Calculated properties

AlH(CH$_{3}$)Br* on Al-terminated Al$_{3}$Ti(110); r2SCAN+rVV10//rev-vdW-DF2 (remark: the same calculation in rev-vdW-DF2 missed its lab check); adsorption energy E$_{ads}$ (negative = bound) -2.02 eV; energy of formation from Al(s), HBr(g), CH$_{4}$(g) and H$_{2}$(g) -1.97 eV
the gas-phase ligand exchange TiI4 + TiCl4 → TiClI3 + TiCl3I; PBE0-D3(BJ)//ωB97X-D3(BJ) (remark: not checked against measurements); enthalpy of the singlet transition state for step 2 of 2 relative to the separated reactants at 298 K 9.4 kJ mol⁻¹
amorphous InGaZnO_x (In/Ga/Zn molar ratio 5/1/3), O atom (bonded to 1 In, 1 Ga and 2 Zn; 3.82 Å from the defect) at interstitial H (charge -1; as H on metal; nearest metals In at 1.8 Å, Zn at 1.9 Å, In at 2.7 Å, Zn at 2.8 Å and Zn at 3.6 Å); LAK on r2SCAN geometries (remark: such values missed their lab check; a learned potential made the glass; usually not the lowest form at this charge; the sign means little, as η is near 1); C_Q(¹⁷O) -2.27 MHz
clean Ru(0001), Cl atom (bonded to B, and to Ru of the surface; one of 3 alike) of intact adsorbed BCl3, surface concentration Γ = 0.99 nm⁻²; RPBE ΔSCF on r2SCAN+rVV10 geometries (remark: its lab check passed, but had no case like this; at best metastable, as a reacted form is lower); binding energy of the Cl 2p3/2 photoemission line (zero at the Fermi level, calibrated using one measured line) 199.30 eV
gas-phase reaction cyclo[C(C(CH3)2)CHCHC(CH2)CHCH] → cyclo[C(C(CH2)(CH3))CHCHC(CH2)CHCH] + H; CCSD(T)//PBE0-D3(BJ); reaction enthalpy Δ$_{r}$H at T = 298 K 289.1 kJ mol⁻¹
wurtzite AlN (P6$_{3}$mc), $\mathrm{Zr_{Al}}$, N$_{defect}$ = 1e20 cm^-3, charge state +1, free-carrier scattering omitted; PBEsol (partly with r2SCAN force constants) + T-matrix and Boltzmann transport (remark: the same calculation in r2SCAN missed its lab check on dopants that give free carriers; the defect's scattering is probably a little low); κ$_{lat}$ perpendicular to c at 300 K 130 W/(m K); c-axis lattice thermal conductivity κ$_{L}$ at 300 K 127 W/(m K)
surface reaction CHNH$_{2}$_ads → NH$_{2}$_ads + CH_ads on Mo$_{3}$Si(110), Si termination; rev-vdW-DF2; stretched C-N bond length in the TS geometry (bond breaking) 1.93 Å; imaginary frequency of the transition state (magnitude, rigid slab) 403 1/cm; net adsorbate charge at the transition state from Bader analysis -1.15 e; ZPE correction to the forward barrier -0.10 eV
aqueous conversion of [Co(C3H3O4)(H2O)5]⁺ (octahedral, quartet, ligand bound by 1 carboxyl O, protonated at carboxyl O) to [Co(C3H3O4)(H2O)4]⁺ (octahedral, quartet, ligand bound by 2 carboxyl O, protonated at carboxyl O), balanced by liquid water; ligand, in any protonation state: malonate; PBE0-D3(BJ)/SMD//B3LYP-D4 with no outer waters (remark: not checked against measurements); ΔG° at 25 °C 9.0 kJ mol⁻¹
a-Al$_{2}$O$_{3}$/a-InGaZn$_{4}$O$_{7}$ interface with a nearby oxygen vacancy, distance from interface 1 into the amorphous InGaZn$_{4}$O$_{7}$: 6.4 Å; hybrid DFT (HSE06) (remark: one site in one model; the glass itself may hold the carrier; a lower structure may be missing; this method missed its lab check); trap energy E$_{T}$ − E$_{V}$ for the +2/0 transition, with respect to the a-InGaZn$_{4}$O$_{7}$ valence band 2.10 eV
clean Cu(111), reaction HfI4 → HfI3* + I* at a full inhibitor layer of butanethiol (bound by BuSH → C4H9S* + ½ H2; 6.1 per nm²), less one molecule per cell,, 1.48 nm² slab cell, gas phase at 10 Pa; transition-state theory on rev-vdW-DF2//r2SCAN+rVV10 (remark: not checked against measurements; from a constrained structure, not a true saddle; includes a rearrangement of the surface; the inhibitors move aside, over an unknown barrier; the product can fall back, so it assumes a further step that takes 1 s; the top may be a constrained point on the way into the layer; with estimated vibrations); log10 of the net rate per site in s⁻¹ at 150 °C, ignoring competing reactions -15.5; log10 of the net rate per site in s⁻¹ at 250 °C, ignoring competing reactions -15.1; log10 of the net rate per site in s⁻¹ at 350 °C, ignoring competing reactions -14.9
dissociative ionization of gaseous BFI into BI + F⁺ + 2 e⁻ by electron impact; CCSD(T)//ωB97X-D3(BJ) (remark: not checked against measurements); reaction threshold energy from thermochemistry at 0 K 22.83 eV
Ge(100)-(2×1), with one H on each dimer atom, etch step (*Ge)2(*GeH)GeF + HCl(g) → (*Ge)(*GeH)GeClF + *GeH (HCl breaking the Ge-Ge back bond), 1.28 nm² cell; RPBE//r2SCAN+rVV10 (remark: r2SCAN+rVV10 missed its lab check on barriers); activation energy from the adsorbed state 1.69 eV; ΔE$_{TS}$ vs. isolated reactants 1.73 eV; activation energy of the reverse reaction 1.37 eV; E$_{a}$,overall (largest value of later-state energy minus earlier-state energy) 1.73 eV
gas-phase oxidative addition NbCp(CO)3 + HCl → NbHCpCl(CO)3; ωB97X-D3(BJ); Cl···H distance for the cleaved bond in the product 2.81 Å; Cl–H Mayer bond order in the product (broken bond) 0.00; length of the newly formed Nb–Cl bond in the product 2.50 Å; Nb-Cl Mayer BO (bond formed, product) 0.88; length of the newly formed Nb–H bond in the product 1.79 Å; Nb-H Mayer BO (bond formed, product) 0.79
Si$_{2}$Cl$_{6}$* on Si-terminated Mo$_{5}$Si$_{3}$(110); rev-vdW-DF2 (remark: this method missed its lab check on binding energies); ΔG$_{ads}$ (harmonic approximation, 200 °C, 10 Pa) 0.77 eV; ΔG$_{ads}$ (harmonic approximation, 300 °C, 10 Pa) 1.03 eV; ΔG$_{ads}$ (harmonic approximation, 400 °C, 10 Pa) 1.28 eV
the reaction Mo((CH3)3CN)(N(CH3)2)* → Mo((CH3)3CN)* + N(CH3)2* on Mo(321); harmonic transition-state theory on optB88-vdW//rev-vdW-DF2 (remark: the same calculation in rev-vdW-DF2 missed its lab check on barriers; a ligand is bound by another atom than usual); base-10 logarithm of the forward reaction rate constant in s⁻¹ at 200 °C 4.7; base-10 logarithm of the forward reaction rate constant in s⁻¹ at 300 °C 6.2; base-10 logarithm of the forward reaction rate constant in s⁻¹ at 400 °C 7.3
amorphous InGaZnO_x (In/Ga/Zn molar ratio 1/3/6), H atom (neighbours Ga at 1.59 Å (which has 3 O); nearest O at 2.70 and 2.84 Å) at an O vacancy holding two H (charge +2; as one H on metal and a hydroxyl; the missing O was bonded to 1 Ga and 3 Zn; nearest metals Ga at 1.8 Å, Zn at 2.1 Å, Zn at 2.3 Å, Zn at 2.8 Å and Zn at 3.3 Å); LAK on r2SCAN geometries (remark: such values missed their lab check, which had only other elements; a learned potential made the glass; the structure isn't a minimum in HSE06); C_Q (e²qQ/h) of ²H 0.070 MHz; quadrupolar asymmetry parameter η$_{Q}$ 0.03
O-site Cl dopant in amorphous InGaZnO (In/Ga/Zn = 1/1/4), on a threefold-coordinated O site with Zn (1.91, 1.92 Å) and In (2.08 Å) neighbors in the pristine host; DFT (r2SCAN) (remark: a learned potential made the glass; not checked against measurements; one site in one model; includes a lasting rearrangement of the glass); (1−/1+) thermodynamic transition level below the conduction band edge -0.79 eV
diamond cubic Si (Fd-3m), $\mathrm{V_{Si}}$-$\mathrm{V_{Si}}$ complex, lowest formation energy configuration for each q; hybrid DFT (HSE06) (remark: the spin is unsure; a charge isn't stable at this strain); charge transition level ε(0/-1) relative to the VBM at -2% biaxial strain in the (001) plane, most favorable defect orientation 0.950 eV
gas-phase reaction ZnClI → ZnI + Cl; a collision-limit estimate on ωB97M-V//PBE0-D3(BJ) (remark: not checked against measurements); log₁₀ of the upper-bound high-pressure-limit rate coefficient in s⁻¹ at 200 °C -29.9; log₁₀ of the upper-bound high-pressure-limit rate coefficient in s⁻¹ at 300 °C -21.8; log₁₀ of the upper-bound high-pressure-limit rate coefficient in s⁻¹ at 400 °C -16.0
amorphous InGaZnO_x (In/Ga/Zn molar ratio 2/1/1), O atom (of a hydroxyl; neighbours Ga at 2.02 Å (which has 3 O), In at 2.19 Å (5 O), In at 2.29 Å (7 O); H at 1.043 Å; 1.04 Å from the defect) at interstitial H (charge -1; as a hydroxyl; nearest metals Ga at 2.4 Å, In at 2.7 Å, In at 2.7 Å, In at 2.8 Å and In at 2.8 Å); DFT (r2SCAN) (remark: such values missed their lab check; a learned potential made the glass; metals trap two of the electrons, and in HSE06 such forms are almost never as stable as charge +1); C_Q(¹⁷O) 3.18 MHz; quadrupolar asymmetry parameter η$_{Q}$ 0.58
P42/nmc tetragonal Hf$_{0.5}$Zr$_{0.5}$O$_{2}$, Zn on 9.38% of cation sites, compensating O vacancies on 4.69% of O sites, relaxed lattice parameters and positions (zero stress), one Zr$_{15}$Hf$_{14}$Zn$_{3}$O$_{61}$ SQS, no configurational averaging; r2SCAN+rVV10 (remark: this method missed its lab check; the tetragonal cell is distorted, and is tetragonal only on average); tr(ε^S)/3 (static, relative) 25.3; minimum principal static dielectric constant (clamped, constant strain) 23.4; intermediate principal value of the clamped static dielectric tensor 24.8; highest principal static relative permittivity at constant strain 27.7
wurtzite-type AlN with zinc substituted on 6.25% and molybdenum on 2.08% of the cation sites, relaxed lattice parameters and positions (zero stress), one Al$_{44}$Zn$_{3}$MoN$_{48}$ SQS, no configurational averaging; r2SCAN+rVV10; density ρ 3.533 g/cm^3; effective polar phonon frequency for E ⊥ c 651 1/cm; effective polar-mode frequency along the c-axis 580 1/cm
Rh(acac) adsorbed on Al/Rh-terminated RhAl(110), acac: acetylacetonate; rev-vdW-DF2; total net Bader charge summed over the adsorbate atoms -2.01 e; work function shift on adsorption at 1 adsorbate per 1.01 nm² -1.15 eV; highest unscaled harmonic adsorbate frequency ω$_{max}$ 3050 1/cm
F_O in low-density a-InGaZnO$_{4}$ (5.53 g/cm³), E$_{F}$ at the CBM, chemical potentials referenced to ½F$_{2}$ and ½O$_{2}$; DD-PBE0 (remark: a learned potential made the glass; not checked against measurements); root-mean-square deviation of the formation energy from its site average, charge +1 0.41 eV
the gas-phase ion-pair formation e⁻ + SnCl4(NMe3) → SnCl3(NMe3)⁺ + Cl⁻ + e⁻; PBE0-D3(BJ)//ωB97X-D3(BJ) (remark: not checked against measurements); reaction threshold energy from thermochemistry at 0 K 6.31 eV
gaseous SiH2(OMe), name: dihydrido(methoxo)silicon; ωB97M-V//ωB97X-D3(BJ); change in cation energy upon geometry optimization from the neutral structure -1.09 eV; energy of the relaxed anion relative to the anion at the neutral geometry -0.71 eV
P at the coincidence interface of Ru(0001) with bcc Ta(110), areal solute density 1/0.76 nm⁻², commensurate 6:5 surface cells, θ = 19.5°, ε(Ta) = 0.2%, -1.8%; RPBE (remark: not checked against measurements; an idealized interface, with no sites tried inside the Ta); E$_{seg}$,min (from a bulk Ru substitutional site, negative if bound) -1.15 eV
the aqueous cleavage of the Si-O bond of SiF3-OSi(CH3)3 (a cluster model of a silylated oxide or low-k film) by water, 3 further explicit waters, in pure water, associative path; ωB97M-V/SMD//B3LYP-D4 (remark: this method missed its lab check); Gibbs free energy change for forming the third intermediate (adduct) from the isolated reactants at 25 °C 27.5 kJ mol⁻¹; Gibbs free energy of the fourth transition state (Si-O bond cleavage) relative to the separated reactants at 25 °C 41.6 kJ mol⁻¹; product-complex free energy at 25 °C, referenced to the free reactants 31.0 kJ mol⁻¹
gaseous Y(MeCp), name: (methylcyclopentadienyl)yttrium; ωB97X-D3(BJ) (remark: a ground state's spin is unsure); min. Y-C distance (centre to ligand) 2.597 Å; longest centre–ligand distance r$_{max}$(Y–C) 2.612 Å
SiH$_{3}$SiH$_{2}$SiH$_{2}$ on Si-terminated C54 TiSi$_{2}$(111) with 8.8 preadsorbed Si atoms per nm², cell cross-section 1.36 nm^2; r2SCAN+rVV10//rev-vdW-DF2 (remark: the same calculation in rev-vdW-DF2 missed its lab check on clean surfaces); formation energy with SiH$_{4}$(g) and H$_{2}$(g) as reference states -0.77 eV; change in adsorption energy relative to the clean surface (positive = weaker binding) 0.03 eV
hcp Ru(0001)/MnP-type PtSi(010) interface, bottom layer named first, 16:3 surface-cell coincidence, residual strain ≤ 2.5%, close-packed rows at 8° to those of the preceding crystal; DFT (r2SCAN) (remark: an idealized interface; a lower structure may exist); Bader charge per area on the lower Ru (positive = electron loss) -0.8 e/nm²; Bader net charge per unit area, upper PtSi 0.8 e/nm²
SiH$_{4}$ on the fully Si–OH terminated 4H-SiC(0001) surface, undissociated, 1.02 molecules/nm²; r2SCAN+rVV10 (remark: an idealized termination); q$_{ads}$ (Bader, net) 0.01 e; E$_{vac}$(after adsorption) − E$_{vac}$(before adsorption) 0.03 eV